Simulation summary

| crystal | symmetry | theory | result |
|---|---|---|---|
| Cs2TlTiBr6 | P-1, triclinic | r2SCAN+U+rVV10 | volume 36.4 Å³ per atom |
| C15H16N2O5 | P2_1, monoclinic | r2SCAN+rVV10 shifted to the HSE06 gap | static refractive index n(0) 1.77; ion-clamped dielectric constant 3.13; n at 589 nm 1.83; long-wavelength birefringence 0.333; birefringence at 589 nm 0.415; constringence 16 |